Simulation summary

Q: What does HSE06 give for LiLaTeF2 (space group R-3m)?
A: The average volume per atom is 19 Å³ per atom.

Q: What does r2SCAN give for rhombohedral Li₃Ni₂Si₂ (lithium nickel silicide) (space group R3̄m) (non-spin-polarized)?
A: The average volume per atom is 13 Å³ per atom.

Q: What does the RPA on formation and cohesion (on PBEsol's orbitals) give for orthorhombic LaYGe₃ (lanthanum yttrium germanide) (space group Cmme)?
A: The RPA formation energy is -0.79 eV atom⁻¹.

Q: What does r2SCAN+U give for Mn2TeO6 (space group R3)?
A: The calculated lowest direct bandgap is 1.97 eV.